Calculated properties

Task: estimate the LAK on r²SCAN+rVV10 geometries result for As-doped HfS$_2$ (P3̅m1), 1.04% As_S, 3.1×10²⁰ cm⁻³ (bulk layered structure, periodically repeated neutral impurities, r2SCAN+rVV10 lattice of the pure host, spin-orbit coupling not included) (remark: not checked against measurements; the valence band edge is ill-defined).
Answer: calculated mean energy of the second-lowest minority-spin As p level in the gap (above the valence band edge) 0.93 eV, calculated bottom of the second-lowest minority-spin As p level in the gap (above the valence band edge) 0.91 eV, calculated top of the second-lowest minority-spin As p level in the gap (above the valence band edge) 0.95 eV, filling of the second-lowest minority-spin As p level in the gap 0.0 % and share on As of the second-lowest minority-spin As p level in the gap 34 %

Q: What does TASK on r²SCAN+rVV10 geometries give for As-doped HfS$_2$ (P3̅m1), 2.08% As_S, 6.2×10²⁰ cm⁻³ (bulk layered structure, periodically repeated neutral impurities, r2SCAN+rVV10 lattice of the pure host, spin-orbit coupling not included) (remark: not checked against measurements; the valence band edge is ill-defined)?
A: The calculated mean energy of the second-lowest minority-spin As p level in the gap (above the valence band edge) is 0.88 eV, the calculated bottom of the second-lowest minority-spin As p level in the gap (above the valence band edge) is 0.83 eV, the calculated top of the second-lowest minority-spin As p level in the gap (above the valence band edge) is 0.92 eV, the filling of the second-lowest minority-spin As p level in the gap is 0.0 % and the share on As of the second-lowest minority-spin As p level in the gap is 37 %.